CsAcSeTe in R3m / BEEF-vdW / formation energy: -1.7 eV per atom
MgIn2GeN4 in I-42m / HSE06 hybrid DFT / formation energy: -0.2 eV per atom
Br1 Ca1 Cs1 I3 Rb1 in Imm2 / DFT-LDA / formation energy: -2.0 eV per atom
Ag1 Ba1 Si1 Zn2 in I4mm / WC / formation energy: -0.3 eV per atom
LaSc3 in Cmmm / r2SCAN meta-GGA / formation energy: 0.1 eV per atom
YAu3B2 in P6/mmm / AM05 (remark: doubtful: it includes the strain energy of another functional's geometry) / formation energy: 0.1 eV per atom
Ir1 Y1 in P63/mmc / DFT (PBEsol) / formation energy: -0.6 eV per atom; vs observed: Ir1 Y1 (phase not stated): formation enthalpy -132 kJ/mol, or -0.683 eV/atom (298 K, high temperature calorimetry)
Cd1 Hg1 Se3 Zn1 in Imm2 / DFT-LDA / formation energy: -0.5 eV per atom